First-principles data

Compound, Case, Theory, Remark, Result
a 3-atom Ag cluster on bare MgO(100), lowest heaped or upright form, r2SCAN+rVV10, -, "shortest Ag-Ag bond length in the cluster 2.60 angstrom; nearest-neighbour distance to surface O 2.32 angstrom; cluster charge by Bader (QTAIM) partitioning -0.23 e; Σm_Hirshfeld over the cluster atoms (spin only) 0.8 Bohr magnetons; metal–support adhesion energy of the whole cluster, with the free cluster held in its adsorbed shape (positive if bound) 1.67 eV"
O interstitial in low-density amorphous InGaZnO4 (5.24 g/cm³), "at a site where it rests at charge 0 as a peroxide ion, with O bonded to Ga at 1.99 Å, In at 2.21 Å, and O bonded to Zn at 2.07 Å, In at 2.25 Å, Zn at 2.29 Å, Fermi level at the conduction band minimum, against ½O2", DFT (r2SCAN), "a learned potential made the glass; not checked against measurements, and a related check on crystals missed; one site in one model; includes a lasting rearrangement of the glass", E^f (q = -2) -1.29 eV